molybdenum sulfoselenide [No. 160], temperature: 300, bands: hse06, carriers: holes, doping: 19 by strained cells' levels (r²SCAN, without spin-orbit coupling) -> DP constant for holes 4.2 eV
Li9Y [No. 166], no spin by r²SCAN -> ΔEf 0.1 eV atom⁻¹
MoFe2B2 [No. 26] by a learned potential, at 300 K with vibrations, on a structure that the potential relaxed and DFT didn't -> volume at room temperature from a machine-learned potential including vibrational effects 9.69 Å^3/atom
CuH [P63mc] by HSE -> calculated smallest direct band-gap energy Eg,dir 2.43 eV